Relaxed structures from a DFT study of the ligand transfer F* + NbCl5 → Cl* + NbFCl4, which hands Cl to a top Ga atom (originally bonded to 5 F) on GaF3(01-12) at its fivefold site

They can include metastable forms and reference structures, such as a clean host or a free molecule. Learned potentials proposed many of the starting structures, and made any amorphous part.

A slab (Cl5F144Ga48Nb), relaxed in r2SCAN+rVV10 with the first 56 atoms held:
198
Lattice="14.2072 0 0 0.9766 14.1736 0 0 0 27.5" pbc="T T F"
F 6.819 0.623 6
F 13.922 0.623 6
F 3.511 4.167 6.001
F 10.614 4.166 6
F 7.306 7.71 6
F 14.411 7.71 6
F 3.999 11.253 6
F 11.103 11.253 6
F 2.131 0.551 7.268
F 9.235 0.551 7.268
F 4.355 1.89 7.332
F 11.459 1.89 7.331
F 5.927 4.095 7.269
F 13.031 4.095 7.268
F 1.047 5.433 7.332
F 8.151 5.433 7.331
F 2.62 7.638 7.269
F 9.723 7.638 7.268
F 4.843 8.977 7.332
F 11.947 8.977 7.331
F 6.415 11.182 7.269
F 13.519 11.181 7.269
F 1.536 12.52 7.332
F 8.639 12.52 7.331
Ga 0.254 0.226 7.605
Ga 7.357 0.226 7.605
Ga 4.05 3.77 7.606
Ga 11.153 3.77 7.605
Ga 0.742 7.313 7.606
Ga 7.846 7.313 7.605
Ga 4.538 10.857 7.605
Ga 11.642 10.857 7.605
Ga 3.792 0.278 8.02
Ga 10.896 0.278 8.02
Ga 0.484 3.821 8.02
Ga 7.588 3.821 8.02
Ga 4.28 7.365 8.02
Ga 11.384 7.365 8.02
Ga 0.973 10.908 8.02
Ga 8.076 10.908 8.02
F 7.137 2.047 8.249
F 14.241 2.047 8.249
F 2.252 3.317 8.225
F 9.355 3.317 8.225
F 3.829 5.591 8.25
F 10.933 5.591 8.249
F 6.048 6.86 8.226
F 13.151 6.86 8.225
F 7.626 9.134 8.249
F 14.729 9.134 8.25
F 2.74 10.403 8.225
F 9.844 10.403 8.225
F 4.318 12.678 8.249
F 11.421 12.678 8.249
F 6.536 13.947 8.225
F 13.639 13.947 8.225
F 4.571 3.448 9.467
F 11.676 3.438 9.459
F 1.268 6.985 9.462
F 8.369 6.986 9.463
F 5.065 10.533 9.461
F 12.127 10.565 9.515
F 1.755 14.08 9.463
F 8.853 14.081 9.467
F 3.419 0.883 9.709
F 10.519 0.866 9.713
F 7.212 4.423 9.71
F 14.323 4.417 9.715
F 3.908 7.965 9.711
F 10.991 7.977 9.696
F 7.727 11.515 9.713
F 14.816 11.506 9.71
F 12.871 0.885 10.846
F 11.908 5.777 10.835
F 13.366 7.962 10.84
F 2.956 11.516 10.849
F 5.765 0.893 10.858
F 1.014 2.246 10.882
F 8.113 2.247 10.874
F 2.46 4.431 10.868
F 9.562 4.432 10.855
F 4.81 5.787 10.873
F 6.26 7.972 10.861
F 1.525 9.316 10.869
F 8.609 9.328 10.869
F 5.3 12.877 10.868
F 12.4 12.859 10.939
F 10.072 11.523 10.954
Ga 0.464 0.464 11.215
Ga 7.568 0.468 11.22
Ga 4.264 4.011 11.218
Ga 11.366 4.005 11.206
Ga 0.963 7.553 11.213
Ga 8.065 7.556 11.212
Ga 4.757 11.099 11.211
Ga 11.873 11.086 11.33
Ga 11.617 7.548 11.433
Ga 4.024 0.474 11.479
Ga 11.127 0.469 11.479
Ga 0.719 4.015 11.493
Ga 7.821 4.018 11.478
Ga 4.515 7.56 11.478
Ga 1.219 11.095 11.477
Ga 8.313 11.106 11.485
F 2.216 0.056 11.824
F 9.313 0.062 11.835
F 3.732 2.304 11.841
F 10.829 2.306 11.826
F 6.013 3.603 11.834
F 13.112 3.603 11.83
F 0.424 5.848 11.838
F 7.53 5.847 11.838
F 2.708 7.135 11.832
F 9.813 7.13 11.824
F 4.225 9.387 11.839
F 13.642 10.628 11.818
F 6.5 10.677 11.811
F 0.917 12.925 11.831
F 8.003 12.938 11.839
F 11.326 9.345 11.861
F 0.102 1.11 12.978
F 7.191 1.119 12.984
F 3.902 4.654 12.988
F 10.997 4.654 12.976
F 0.58 8.181 12.992
F 7.707 8.189 12.986
F 4.392 11.736 12.977
F 11.62 11.609 13.14
F 4.558 0.135 13.237
F 11.689 0.171 13.219
F 8.358 3.683 13.238
F 12.171 7.134 13.176
F 5.061 7.216 13.232
F 1.771 10.735 13.223
F 8.813 10.746 13.234
F 1.248 3.703 13.258
F 9.569 1.082 14.425
F 11.987 2.446 14.434
F 13.378 4.594 14.443
F 2.973 8.113 14.435
F 6.758 11.666 14.419
F 2.052 13.067 14.397
F 2.474 1.022 14.472
F 4.85 2.443 14.475
F 6.274 4.57 14.482
F 1.534 5.995 14.51
F 8.653 5.988 14.467
F 10.081 8.083 14.522
F 12.417 9.431 14.478
F 5.37 9.518 14.472
F 13.912 11.638 14.458
F 9.125 13.086 14.473
Ga 0.67 0.674 14.663
Ga 7.781 0.708 14.668
Ga 4.467 4.237 14.675
Ga 11.583 4.223 14.653
Ga 1.173 7.8 14.679
Ga 8.247 7.778 14.679
Ga 4.969 11.321 14.664
Ga 11.894 7.709 14.972
Ga 12.131 11.273 14.968
Ga 4.277 0.672 15.099
Ga 11.376 0.694 15.068
Ga 0.957 4.223 15.147
Ga 8.08 4.219 15.096
Ga 4.768 7.765 15.085
Ga 1.481 11.321 15.076
Ga 8.549 11.315 15.086
F 3.335 10.839 15.334
F 10.344 10.826 15.308
F 11.814 13.087 15.343
F 13.237 0.226 15.365
F 6.135 0.261 15.37
F 0.501 2.358 15.408
F 7.617 2.382 15.445
F 2.821 3.783 15.368
F 9.946 3.798 15.366
F 4.3 5.913 15.429
F 11.427 5.915 15.422
F 6.613 7.303 15.377
F 13.714 7.343 15.375
F 8.085 9.438 15.437
F 4.803 12.993 15.434
F 1.022 9.459 15.458
F 3.936 1.247 16.706
F 11.052 1.326 16.661
F 7.78 4.808 16.708
F 11.506 8.144 16.723
F 4.413 8.324 16.695
F 8.138 11.874 16.684
F 1.315 11.96 16.688
Cl 0.52 4.841 17.15
Cl 12.715 10.938 17.165
F 10.028 9.847 17.867
Nb 11.56 9.105 18.607
Cl 13.681 8.218 18.695
Cl 10.494 7.338 19.523
Cl 11.706 10.467 20.388
